Calculated properties

When BaNa2La (space group P4/mmm, tetragonal) is calculated with HSE06, the DOS within ~0.2 eV of E_F is 0.929 states/eV per atom.